Computed values

| Compound | Symmetry | Case | measured | Method | Remark | Result |
|---|---|---|---|---|---|---|
| AcSBr | P4/nmm | +2.4% uniaxial deformation along [001], cell otherwise fixed | - | DFT (PBEsol) | - | lowest Γ-point phonon frequency excluding acoustic modes (imaginary reported as negative) 60.06 1/cm; direction-averaged optical dielectric constant 4.947; directionally averaged long-wavelength refractive index 2.224; optical anisotropy Δn (ne − no) -0.091 |
| Sc2SbTe | P-6m2 | - | - | PET-MAD-S 1.6 (machine-learned potential) | - | lowest Γ-point phonon frequency excluding acoustic modes (imaginary reported as negative) 115.2 1/cm |
| cesium sodium antimonide (CsNa2Sb) | R-3m | - | - | PET-MAD-S 1.6 (machine-learned potential) | - | B0 12 GPa |
| Cd3Sc3P3SeS2 | Cm | - | - | BEEF-vdW | - | E_form -0.88 eV per atom |
| intermetallic ZrAgGa | Amm2 | - | - | HSE06 hybrid DFT | - | theoretical bandgap energy 0.00 eV |
| barium strontium zirconium sulfide (BaSrZrS4) | P2_1/m | - | - | r2SCAN meta-GGA | - | CBM effective mass 0.70 m_0 |
| wurtzite zinc(II) sulfide | P6_3mc | - | band gap 3.91 eV (2H, 2 K, gap at Gamma) | DFT-LDA | - | theoretical bandgap energy 1.96 eV |
| Ge4SeTe3 | Cmmm | - | - | r2SCAN meta-GGA | without LO-TO splitting | ω_max(Γ) 176 1/cm |
| LaTiAu2Ga | I-4m2 | - | - | r2SCAN+SOC | - | N(E) within ~0.2 eV of EF 0.740 states/eV per atom |
| magnesium cadmium mercury telluride (MgCdHg4Te6) | P3m1 | +1.5% isotropic strain within the (0001) plane | - | MN15 | - | theoretical bandgap energy 1.05 eV |
| Ga2SSe2 | I4_1md | - | - | r2SCAN meta-GGA | - | E_form -0.71 eV per atom |
| intermetallic CaMgAu2In2 | P-3m1 | - | - | AM05 | - | N(E) within ~0.2 eV of EF 0.402 states/eV per atom |